Calculated properties

When titanium-site scandium (site 2 of 3) in TiCu₂Al (space group P4mm) (1 of 12 replaced) is calculated with r2SCAN+SOC, the N(E) within ~0.4 eV of EF is 0.454 states/eV per atom. We ran DFT-PBEsol on CdPtRh₂O₆ (space group Cmmm) and found that its N(E) within ~0.4 eV of EF is 0.623 states/eV per atom.